Calculated properties

Task: estimate the DFT (r2SCAN) result for CaPdAl6 (102) (space group P4/mmm).
Answer: work function 4.30 eV

Task: estimate the DFT (r2SCAN) result for Zr2TaC2N (01-13) (space group P-3m1).
Answer: work function 3.28 eV

Task: estimate the DFT (r2SCAN) result for Ti2Ge3As (010) (space group Cmcm).
Answer: work function 5.06 eV

Q: What does r²SCAN+U give for GeMoO4 (010) (space group Cmmm)?
A: The work function is 5.30 eV.

Task: estimate the DFT-PBEsol result for the (210) surface of Mo3Ir (space group Pm-3n).
Answer: work function 4.58 eV

Q: What does DFT (r2SCAN) give for Hg2Al2C (01-15) (space group R-3m)?
A: The work function is 3.98 eV.

Q: What does DFT (r2SCAN) give for Mg3Ni2 (111) (space group P4_2/mnm) (no spin)?
A: The work function is 3.69 eV.

Q: What does DFT (r2SCAN) give for ScFe2Sn (100) (space group I4/mmm)?
A: The work function is 3.82 eV.

Task: estimate the r²SCAN+rVV10 result for Nb3W2Si3C (11-22) (space group P6_3/mcm).
Answer: work function 4.47 eV

Task: estimate the DFT (r2SCAN) result for pyrite iridium oxide (111).
Answer: work function 5.98 eV

Task: estimate the DFT (r2SCAN) result for the (10-10) surface of WAlCN (space group P63mc).
Answer: work function 4.06 eV

Q: What does DFT (r2SCAN) give for the (111) surface of W2SiB2 (space group Pmmn)?
A: The work function is 4.57 eV.